Simulation summary

According to DFT (r2SCAN), Au4MgPd in #12 has a bulk modulus B of 141 GPa.
According to DFT (r2SCAN), HfSi2Ta2 in #127 has a bulk modulus B of 201 GPa.
At the DFT (r2SCAN) level, RuSeTe in #14 shows a bulk modulus B of 126 GPa.
At the r2SCAN+U level, cryolite-type sodium hexafluoromanganate(III) shows a bulk modulus B of 52 GPa.